Calculated properties

- sodium-doped SnS with a dopant concentration of 10^20.4 cm⁻³, grown at 700 °C and anion share 1: VASP (PBEsol with hybrid band edges) log10 of the free hole concentration p in cm⁻³ 20.40, log10 of the compensating charge concentration in cm⁻³ 16.71, log₁₀(solubility/cm⁻³) 20.55, thermodynamic supersaturation -0.0846 eV
- dichlorodioxomolybdenum(VI) (Fmm2): r²SCAN mean atomic volume 22.0 Å³/atom
- spinel cadmium aluminum oxide: r²SCAN calculated minimum vertical gap between the valence and conduction bands 3.41 eV
- sodium-doped SnSe with a dopant concentration of 10^20.15 cm⁻³, grown at 490 °C and anion share 1: HSE (33% exact exchange) acceptor ionization energy 0.00300 eV
- AcNiSi (P4/nmm): r2SCAN+rVV10 formation energy from the elements -0.62 eV per atom
- Ir3LaSi2 (P6/mmm): r2SCAN+rVV10 mean atomic volume 16.7 Å³/atom
- B6Ba2Rh9 (P6/mmm): r²SCAN formation energy from the elements -0.51 eV per atom
- Al2LiNaO4 (R-3m): r²SCAN magnetic moment per atom 0.00 μ_B/atom
- Li2PdCl6 (P-31m): HSE calculated band gap 1.91 eV
- Si: the Si(001) surface with 1 Cl, 1 Ge and 3 Si added, structure 0b6c22: our DFT code (PBEsol) energy relative to the starting structure -1.48 eV
- Zr2Ti5N8 (C2/m), interstitial He: r²SCAN Eb of one added He atom -0.87 eV
- GaAs doped with Ge to 1×10¹³ cm⁻³ at a strain of +0.44%: VASP (r2SCAN) binding energy 26.4 meV, rms radial extent 3.65 nm, carrier freezeout temperature (Tfo) 34.6 K
- NiSc (111) surface (Pm-3m), without spin polarization: r²SCAN surface formation energy 1.66 J m-2
- anorpiment (As2S3) (P-1), interstitial H: the study of a defect (r2SCAN+rVV10, against HSE06's band edges) formation energy of the defect with the Fermi level at mid-gap, under growth conditions that favour it 1.54 eV
- Si:As (20 nm, 4×10²⁰ cm⁻³) on Si:In (1×10¹⁸ cm⁻³) annealed for 2 s at 1050 °C with 3× interstitials: VASP (LDA) junction shift due to drive-in 5.60 nm, sheet resistivity 353 Ω/sq, dopant roll-off at the junction 0.690 nm/decade, active dopant concentration at the surface 14.0 10¹⁹ cm⁻³
- AlBa2O6Sb (Fm-3m): r²SCAN formation energy from the elements -2.71 eV per atom
- AlK3Na2O4 (P42/nnm): GGA-PBE mean atomic volume 18.5 Å³/atom
- Re53Zr (P-6m2): GGA-PBEsol formation energy from the elements 0.02 eV per atom
- O7Si2W (10-1) surface (P2): r2SCAN+rVV10 E_vac − E_VBM 8.93 eV
- La3Mg3Ni2Zn (11-21) surface (P-62m), without spin polarization: r²SCAN surface formation energy 0.91 J m-2
- crystal of GaSb with zinc doping of 10^19.95 per cm³, thermally annealed at 500 °C following 700 °C growth at anion share 1 under hydrogen at 10^−3 bar: VASP (PBEsol with hybrid band edges) log10 of the free hole concentration p in cm⁻³ 19.95, acceptor ionization energy 0.0107 eV, log₁₀(solubility/cm⁻³) 20.52, thermodynamic supersaturation -0.336 eV
- monoclinic scandium oxide fluoride (100) surface (P21/c): r²SCAN E_vac − E_VBM 7.67 eV
- BrO2PbSb (I4mm): rev-vdW-DF2 mass density 7.41 g/cm^3, ΔE vs. competing phases 55 meV per atom
- AuGe2PtTh (100) surface (I4mm): r2SCAN+rVV10 surface formation energy 1.21 J m-2
- AlF2H (C2/c): r²SCAN formation energy from the elements -2.57 eV per atom
- vacancy on a fourfold site next to Sn and Ga in Y2O3 at a relative chemical potential Δμ(O) of −2 eV: our DFT code (r2SCAN, Freysoldt) trap depth of the first electron 2.80 eV, E_opt of the first trapped electron 4.33 eV
- BaLi2O2 (Pnma): r²SCAN compression modulus 75 GPa
- B2O6PbTi (0001) surface (R-3): r2SCAN+rVV10 surface formation energy 0.57 J m-2
- Rh2Te (Cmcm): r²SCAN magnetic moment per atom 0.00 μ_B/atom
- LuNaO2 (R-3m): r²SCAN mass density 7.29 g/cm^3, ΔE vs. competing phases -141 meV per atom, cohesive energy of the solid 5.81 eV per atom
- AuBa2Pd (210) surface (Fm-3m): r²SCAN surface formation energy 0.57 J m-2
- F7PbSc (Imma): HSE calculated minimum vertical gap between the valence and conduction bands 5.83 eV